Computed values

NiCl adsorbed on the Al-terminated Ni2Al3(10-11) surface by optB88-vdW//rev-vdW-DF2 (remark: the same calculation in rev-vdW-DF2 missed its lab check) => E_f [reference phases: Ni(s), HCl(g), H2(g)] -2.39 eV
an N vacancy near the interface of Si3N4 on the polar faces of Al0.25Ga0.75N, 3.9 Å into the Al0.25Ga0.75N from interface 1, the metal face, (0001), of Al0.25Ga0.75N against Si3N4, at a site bonded to 4 Ga, Fermi level at the VBM of Al0.25Ga0.75N, against N2 molecules by HISS (remark: one site in one model; not checked against measurements) => defect formation energy in charge state +3 -1.35 eV, defect formation energy in charge state +2 -0.25 eV, defect formation energy in charge state +1 0.77 eV, defect formation energy in charge state 0 4.33 eV, defect formation energy in charge state -1 8.16 eV
oxygen atom adsorbed on Al/Co-terminated CoAl (110) at an AlCl precoverage of 6.6 per nm², A = 0.91 nm² by r2SCAN+rVV10//rev-vdW-DF2 (remark: the same calculation in rev-vdW-DF2 missed its lab check on clean surfaces; the slab's lower magnetic state isn't used) => ΔE_f [H2O(g)/H2(g) reference] -0.72 eV, change in adsorption energy relative to the clean surface (positive = weaker binding) 0.11 eV
HCO on the (110) surface of molybdenum precovered with 7.1 CO species per nm², A = 1.12 nm² by optB88-vdW//rev-vdW-DF2 (remark: the same calculation in rev-vdW-DF2 missed its lab check on clean surfaces; the layer rearranges into a higher form than its reference, and a lower one may exist) => ΔE_form with CH4, H2O and H2 gases as the energy reference 0.61 eV, change in adsorption energy relative to the clean surface (positive = weaker binding) 0.45 eV
CH2CH2OH adsorbed on Ru(0001) precovered with 0.6 cymene per nm², 1.59 nm² cell, cymene: p-cymene by r2SCAN+rVV10//rev-vdW-DF2 (remark: the same calculation in rev-vdW-DF2 missed its lab check on clean surfaces) => ΔE_form with CH4, H2O and H2 gases as the energy reference 1.40 eV
a-InGaZnO (In:Ga:Zn = 1:3:2) with one O atom replaced by F, site mean, E_F set to the CBM, μ values = ½E(F2) and ½E(O2) by HISS (remark: a learned potential made the glass; not checked against measurements) => formation energy in charge state +1 0.15 eV
OC(O)CHCO adsorbed on Rh(100) by optB88-vdW//rev-vdW-DF2 (remark: the same calculation in rev-vdW-DF2 missed its lab check) => ΔE_form with H2O, CH4 and H2 gases as the energy reference 3.41 eV
interstitial H near the interface of SiO2 on Si(001) (model 2), 1.1 Å into the Si from interface 1, bonded to 2 Si at charge +1, bonded to 1 Si at charge -1, Fermi level at the VBM of Si, against H2 molecules by r²SCAN (remark: one site in one model; includes a wider rearrangement of the stack; its depth differs with its charge; not checked against measurements) => defect formation energy in charge state -1 1.33 eV